formula; symmetry; functional; remark; result
B4Mn2V; Immm, orthorhombic; r2SCAN+DMFT at 600 K with a fixed double counting, paramagnetic, with an assumed rate for phonons; -; DMFT-calculated specific electrical resistance at 600 K 85 μΩ·cm
NdFe2P2; I4/mmm; r2SCAN+DMFT at 600 K with a fixed double counting, paramagnetic, with an assumed rate for phonons; with mostly assumed scattering; "DMFT-calculated specific electrical resistance at 600 K 52.3 μΩ·cm; thermopower S (DMFT, PM phase, 600 K) -30 μV K⁻¹"